DFT results

[MACE-MPA-0 (machine-learned potential)] rock-salt BeTe: energy relative to zinc blende = 476.9 meV/atom